DFT results

When the recoil ejection of O from the surface of bare amorphous HfO2 (kick along the outward normal to the O atom, which has 3 O-Hf bonds to the surface and lies 1.21 Å below the highest atom, 1.19 nm² cell at 0 K, one trajectory after a recoil of 11.13 eV) is calculated with r²SCAN molecular dynamics (remark: a learned potential made the glass), the normal component of the O kinetic energy after 59.83 fs is 0.84 eV and the normal component of the O kinetic energy after 77.35 fs is 0.60 eV.